Calculated properties

r2SCAN gives the 36 In atoms in a-In–Ga–Zn–O with cation ratio In:Ga:Zn = 2:1:1 (defect-free, melt-quenched sample 4) (remark: such values missed their lab check, which had only other elements; a learned potential made the glass) an overall mean magnitude of the ¹¹⁵In NMR quadrupolar coupling C_Q of 209 MHz, a mean absolute ¹¹⁵In quadrupolar coupling constant C_Q over the 16 sites coordinated by 5 O atoms of 242 MHz and a mean absolute ¹¹⁵In quadrupolar coupling constant C_Q over the 20 sites coordinated by 6 O atoms of 182 MHz.

LAK on r²SCAN geometries gives the 24 In atoms in low-density a-InGaZnO$_4$ (ρ = 5.24 g/cm³) (defect-free, melt-quenched sample 4) (remark: such values missed their lab check, which had only other elements; a learned potential made the glass) an overall mean magnitude of the ¹¹⁵In NMR quadrupolar coupling C_Q of 218 MHz, a mean absolute ¹¹⁵In quadrupolar coupling constant C_Q over the 18 sites coordinated by 5 O atoms of 208 MHz and a mean absolute ¹¹⁵In quadrupolar coupling constant C_Q over the 4 sites coordinated by 6 O atoms of 220 MHz.